Computed values

ZrSSe, sheet, -0.8% biaxial strain in its plane | WC | electron band mass: 0.37 mₑ
FePt2Ni intermetallic (P4/mmm), [100], [001] shear strain component = +2.25% | DFT (PBE) | calculated E_g: 0.00 eV